DFT results

| Crystal | Symmetry | System | Theory | Remark | ΔE_sub [eV] |
|---|---|---|---|---|---|
| La2InGa | P4/mmm | Zn substituting for Ga, 1 in 8 | DFT (LDA) | doubtful: it includes the strain energy of another functional's geometry | 0.6 |